{"formula": "ordinary near-interfacial Si–Si bond in a SiO2-on-Si0.75Ge0.25(001) stack (Si0.75Ge0.25 strained to a∥ = a_Si)", "case": "1.6 Å into the Si0.75Ge0.25 from interface 1, total charge 0, reaction: Si-Si + HF → Si-F + H-Si", "xc": "r²SCAN + harmonic transition-state theory", "remark": "one path at one site in one model; only H's modes are counted; no tunnelling; not checked against measurements", "forward H/D kinetic isotope effect at 125 °C": 3.6, "forward H/D kinetic isotope effect at 400 °C": 2.3}
{"formula": "V_O near the a-Al2O3/a-InGaZn4O7 interface", "case": "6.4 Å into the amorphous InGaZn4O7 from interface 1, total charge +2, reaction: H in the O vacancy + H on a nearby anion → the vacancy + H2", "xc": "r²SCAN + harmonic transition-state theory", "remark": "one path at one site in one model; a doubtful saddle; no saddle lies above both ends; only H's modes are counted; no tunnelling; not checked against measurements", "forward H/D kinetic isotope effect at 125 °C": 1.4, "forward H/D kinetic isotope effect at 400 °C": 1.0}
{"formula": "regular Si-O bond near the interface of SiO2 on the polar faces of 4H-SiC", "case": "0.1 Å into the amorphous SiO2 from interface 1, the Si face, (0001), of 4H-SiC against SiO2, total charge 0, reaction: Si-O + H2O → Si-OH + H-O", "xc": "r²SCAN + harmonic transition-state theory", "remark": "one path at one site in one model; the bonds that change differ from those named; more than one step, with one saddle converged; only H's modes are counted, with one too many at the saddle; no tunnelling; not checked against measurements", "forward H/D kinetic isotope effect at 125 °C": 0.8, "forward H/D kinetic isotope effect at 400 °C": 0.9, "hydrogen-to-deuterium isotope effect on the backward reaction rate at 125 °C": 0.9, "hydrogen-to-deuterium isotope effect on the backward reaction rate at 400 °C": 1.0}
{"formula": "V_O near the SiO2/GaN interface on the polar faces of GaN", "case": "1.2 Å into the amorphous SiO2 from interface 1, the Ga face, (0001), of GaN against SiO2, total charge +1, reaction: H in the O vacancy → the vacancy + H on a nearby anion", "xc": "r²SCAN + harmonic transition-state theory", "remark": "one path at one site in one model; only H's modes are counted; no tunnelling; not checked against measurements", "forward H/D kinetic isotope effect at 125 °C": 2.0, "forward H/D kinetic isotope effect at 400 °C": 1.6}
{"formula": "normal Ge-Ge bond near the interface between nitrided GeO2 and Ge(001)", "case": "1.1 Å into the Ge from interface 2, total charge 0, reaction: among the atoms of Ge-Ge + HF, a step that breaks Ge-Ge and F-H and forms Ge-H, Ge-H and Ge-F", "xc": "r²SCAN + harmonic transition-state theory", "remark": "one path at one site in one model; a more direct path may be much lower; only H's modes are counted; no tunnelling; not checked against measurements", "forward H/D kinetic isotope effect at 125 °C": 3.4, "forward H/D kinetic isotope effect at 400 °C": 2.1, "hydrogen-to-deuterium isotope effect on the backward reaction rate at 125 °C": 1.7, "hydrogen-to-deuterium isotope effect on the backward reaction rate at 400 °C": 1.5}
{"formula": "regular Al-O bond near the interface of Al2O3 on Ga-terminated GaAs(001)", "case": "1.2 Å into the amorphous Al2O3 from interface 1, the upper cation-terminated (001) face of GaAs against Al2O3, total charge 0, reaction: Al-O + H2 → Al-H + H-O", "xc": "r²SCAN + harmonic transition-state theory", "remark": "one path at one site in one model; only H's modes are counted, with one too many at the saddle; no tunnelling; not checked against measurements", "forward H/D kinetic isotope effect at 125 °C": 0.8, "forward H/D kinetic isotope effect at 400 °C": 1.0, "hydrogen-to-deuterium isotope effect on the backward reaction rate at 125 °C": 1.4, "hydrogen-to-deuterium isotope effect on the backward reaction rate at 400 °C": 1.1}
{"formula": "V_O near the a-HfO2/a-InGaZnO4 interface", "case": "2.4 Å into the amorphous InGaZnO4 from interface 1, total charge +1, reaction: H in the O vacancy → the vacancy + H on a nearby anion", "xc": "r²SCAN + harmonic transition-state theory", "remark": "one path at one site in one model; only H's modes are counted; no tunnelling; not checked against measurements", "forward H/D kinetic isotope effect at 125 °C": 1.8, "forward H/D kinetic isotope effect at 400 °C": 1.6}
{"formula": "regular In-O bond near the a-HfO2/a-In2O3 interface", "case": "0.5 Å into the amorphous In2O3 from interface 1, total charge 0, reaction: among the atoms of In-O + H2, a step that breaks In-O, In-O, In-O, In-O, In-O, In-O and H-H and forms In-O, In-O, In-O, In-H, In-H, In-O, In-O, In-O and O-H", "xc": "r²SCAN + harmonic transition-state theory", "remark": "one path at one site in one model; a more direct path may be much lower; only H's modes are counted; no tunnelling; not checked against measurements", "forward H/D kinetic isotope effect at 125 °C": 1.9, "forward H/D kinetic isotope effect at 400 °C": 1.8, "hydrogen-to-deuterium isotope effect on the backward reaction rate at 125 °C": 2.1, "hydrogen-to-deuterium isotope effect on the backward reaction rate at 400 °C": 1.7}
{"formula": "V_O near the a-SiO2/a-InGaZnO4 interface", "case": "1.3 Å into the amorphous InGaZnO4 from interface 1, total charge 0, reaction: the O vacancy + H2 → 2 H on its cations", "xc": "r²SCAN + harmonic transition-state theory", "remark": "one path at one site in one model; only H's modes are counted, with one too many at the saddle; no tunnelling; not checked against measurements", "forward H/D kinetic isotope effect at 125 °C": 2.0, "forward H/D kinetic isotope effect at 400 °C": 1.6, "hydrogen-to-deuterium isotope effect on the backward reaction rate at 125 °C": 1.2, "hydrogen-to-deuterium isotope effect on the backward reaction rate at 400 °C": 1.1}
{"formula": "an N dangling bond (backed by two Si and one Ga) near the interface of Si3N4 on the polar faces of GaN", "case": "1.1 Å into the amorphous Si3N4 from interface 1, the Ga face, (0001), of GaN against Si3N4, total charge 0, reaction: N• + H2 → N-H + H", "xc": "r²SCAN + harmonic transition-state theory", "remark": "one path at one site in one model; the released atom ends up bonded, not free; only H's modes are counted; no tunnelling; not checked against measurements", "forward H/D kinetic isotope effect at 125 °C": 1.3, "forward H/D kinetic isotope effect at 400 °C": 1.3}
{"formula": "silicon dangling bond with two Si neighbors and one O neighbor, near the interface between Si(001) and HfSiO4", "case": "0.7 Å into the Si from interface 1, the upper (001) face of Si against HfSiO4, total charge 0, reaction: Si• + H2 → Si-H + H", "xc": "r²SCAN + harmonic transition-state theory", "remark": "one path at one site in one model; the released atom ends up bonded, not free; only H's modes are counted; no tunnelling; the same calculation in HSE06 missed its lab check", "forward H/D kinetic isotope effect at 125 °C": 4.6, "forward H/D kinetic isotope effect at 400 °C": 2.9}
{"formula": "regular Si-N bond near the interface of nitrided SiO2 on Si(001)", "case": "1.5 Å into the amorphous SiO2 from interface 1, total charge 0, reaction: Si-N + HF → Si-F + H-N", "xc": "r²SCAN + harmonic transition-state theory", "remark": "one path at one site in one model; may include a change elsewhere in the stack; only H's modes are counted, with one too many at the saddle; no tunnelling; not checked against measurements", "forward H/D kinetic isotope effect at 125 °C": 0.9, "forward H/D kinetic isotope effect at 400 °C": 1.0, "hydrogen-to-deuterium isotope effect on the backward reaction rate at 125 °C": 1.2, "hydrogen-to-deuterium isotope effect on the backward reaction rate at 400 °C": 1.2}